## Zn3Al4Ga intermetallic in R-3m
PET-OMAD-S (machine-learned potential) results
cell volume per atom: 15.6 Å³ per atom

## TiPt2Se3Te3 in P31m, -1.2% biaxial strain in the (0001) plane
r2SCAN+D3(BJ) results
theoretical E_g (direct): 0.426 eV